DFT results

At the r²SCAN+rVV10 level, Ta on Mg's site in Mg3CdTe4 [P-43m] (an ordered alloy) shows a Bader charge of the Ta atom in charge state +3 of 1.56 e, a Bader charge of the Ta atom in charge state +2 of 1.44 e, a Bader charge of the Ta atom in charge state +1 of 1.27 e, a Bader charge of the Ta atom in charge state 0 of 1.03 e and a Bader charge of the Ta atom in charge state -1 of 1.12 e.
At the r2SCAN level, tantalum incorporated on the magnesium sublattice in Al₂MgO₄ spinel shows a Bader charge of the Ta atom in charge state +3 of 2.92 e, a Bader charge of the Ta atom in charge state +2 of 2.51 e, a Bader charge of the Ta atom in charge state +1 of 2.03 e, a Bader charge of the Ta atom in charge state 0 of 1.46 e and a Bader charge of the Ta atom in charge state -1 of 0.87 e.